First-principles data

According to r2SCAN on r2SCAN+rVV10 geometries, a C atom (bonded to H and 2 C, and to 2 Ru of the surface) of intact adsorbed (benzene)(1,3-cyclohexadiene)ruthenium on bare Ru(0001) (coverage 0.99 per nm²) (remark: partly dissociated, with a bond stretched by over 18%) has a ground-state Bader charge of C of -0.21 e.